First-principles data

formula & symmetry & functional & result \\
\hline
Rh$_{3}$Zn$_{2}$In & P4/mmm, No. 123 & GGA-PBEsol & elastic constant C33 275.2 GPa; elastic constant C44 107.7 GPa; Drude plasma energy (mean over directions) 5.736 eV; Drude plasma energy (in the basal plane) 5.983 eV; Drude plasma energy (along c) 5.207 eV; resistivity times mean free path, ρλ (mean over directions) 10.79 10⁻¹⁶ Ω m² \\
CaLa$_{2}$InS & P4/mmm, No. 123 & HSE & elastic constant C33 102.8 GPa; elastic constant C44 20.84 GPa; Poisson's ratio (Hill average) 0.251; longitudinal speed of sound in a polycrystal 4.340 km/s; transverse speed of sound in a polycrystal 2.503 km/s; elastic Debye temperature 259.7 K \\
HfCuIn & P6$_{3}$/mmc, No. 194 & GGA-PBEsol & elastic constant C33 152.8 GPa; elastic constant C44 64.94 GPa; Drude plasma energy (mean over directions) 4.915 eV; Drude plasma energy (in the basal plane) 3.534 eV; Drude plasma energy (along c) 6.893 eV; resistivity times mean free path, ρλ (mean over directions) 9.787 10⁻¹⁶ Ω m² \\
MgSc$_{2}$ZrN$_{4}$ & I$\bar{4}$2m, No. 121 & HSE & elastic constant C33 185.2 GPa; elastic constant C44 78.84 GPa; Poisson's ratio (Hill average) 0.340; longitudinal speed of sound in a polycrystal 7.444 km/s; transverse speed of sound in a polycrystal 3.668 km/s; elastic Debye temperature 505.0 K \\
Sc$_{2}$AsS & P6$_{3}$/mmc, No. 194 & GGA-PBEsol & elastic constant C33 185.8 GPa; elastic constant C44 79.49 GPa; Poisson's ratio (Hill average) 0.232; longitudinal speed of sound in a polycrystal 6.472 km/s; transverse speed of sound in a polycrystal 3.822 km/s; elastic Debye temperature 474.8 K \\
BaMg$_{2}$As$_{2}$ & I4/mmm, No. 139 & GGA-PBEsol & elastic constant C33 68.37 GPa; elastic constant C44 14.40 GPa; Poisson's ratio (Hill average) 0.273; longitudinal speed of sound in a polycrystal 4.139 km/s; transverse speed of sound in a polycrystal 2.312 km/s; elastic Debye temperature 261.8 K \\
Pb$_{2}$MgSn$_{2}$S$_{5}$ & R$\bar{3}$m, No. 166 & GGA-PBEsol & elastic constant C33 93.83 GPa; elastic constant C44 46.87 GPa; Poisson's ratio (Hill average) 0.286; longitudinal speed of sound in a polycrystal 4.200 km/s; transverse speed of sound in a polycrystal 2.301 km/s; elastic Debye temperature 267.1 K \\
rhombohedral LaBiSc2O6 & R3 & CAM-B3LYP+SOC & elastic constant C33 143.1 GPa; elastic constant C44 57.67 GPa; Poisson's ratio (Hill average) 0.261; longitudinal speed of sound in a polycrystal 5.507 km/s; transverse speed of sound in a polycrystal 3.132 km/s; elastic Debye temperature 433.0 K \\
YRuP & P-62m & GGA-PBEsol & elastic constant C33 284.5 GPa; elastic constant C44 103.9 GPa; Poisson's ratio (Hill average) 0.267; longitudinal speed of sound in a polycrystal 6.189 km/s; transverse speed of sound in a polycrystal 3.488 km/s; elastic Debye temperature 453.9 K \\
Pd$_{9}$InSb$_{2}$ & P$\bar{3}$m1, No. 164 & GGA-PBEsol & elastic constant C33 276.9 GPa; elastic constant C44 57.91 GPa; Poisson's ratio (Hill average) 0.341; longitudinal speed of sound in a polycrystal 4.737 km/s; transverse speed of sound in a polycrystal 2.327 km/s; elastic Debye temperature 310.4 K \\
Rb2CdCl2Br2 & I4/mmm & HSE & elastic constant C33 30.80 GPa; elastic constant C44 4.90 GPa; Poisson's ratio (Hill average) 0.310; longitudinal speed of sound in a polycrystal 2.811 km/s; transverse speed of sound in a polycrystal 1.474 km/s; elastic Debye temperature 151.3 K \\
Al$_{4}$AsBi$_{3}$ & R3m, No. 160 & GGA-PBEsol & elastic constant C33 94.02 GPa; elastic constant C44 21.99 GPa; Poisson's ratio (Hill average) 0.280; longitudinal speed of sound in a polycrystal 3.772 km/s; transverse speed of sound in a polycrystal 2.084 km/s; elastic Debye temperature 223.6 K \\
HfSnSe$_{3}$Te & P3m1, No. 156 & optB88-vdW & elastic constant C33 33.02 GPa; elastic constant C44 8.24 GPa; Poisson's ratio (Hill average) 0.265 \\
CaLaLuZn & I4/mmm, No. 139 & r²SCAN & elastic constant C33 46.54 GPa; elastic constant C44 24.25 GPa; Poisson's ratio (Hill average) 0.221; longitudinal speed of sound in a polycrystal 3.325 km/s; transverse speed of sound in a polycrystal 1.989 km/s; elastic Debye temperature 208.6 K \\
In$_{3}$P$_{2}$As & P$\bar{3}$m1, No. 164 & GGA-PBEsol & elastic constant C33 114.3 GPa; elastic constant C44 49.10 GPa; Drude plasma energy (mean over directions) 6.255 eV; Drude plasma energy (in the basal plane) 6.251 eV; Drude plasma energy (along c) 6.264 eV; resistivity times mean free path, ρλ (mean over directions) 10.74 10⁻¹⁶ Ω m² \\
AuAgF6 & R-3 & GGA-PBEsol & elastic constant C33 31.22 GPa; elastic constant C44 10.04 GPa; Poisson's ratio (Hill average) 0.279; longitudinal speed of sound in a polycrystal 2.187 km/s; transverse speed of sound in a polycrystal 1.211 km/s; elastic Debye temperature 156.7 K \\